At the DFT (PBEsol) level, FeNiHf2O6 [R3] (+4.5% biaxial strain in the (0001) plane) shows a (0001) out-of-plane strain of -4.292 %.